{"formula": "Al3PAs2", "sg": "P63mc", "xc": "GFN1-xTB (tight binding)", "bulk modulus [GPa]": 68}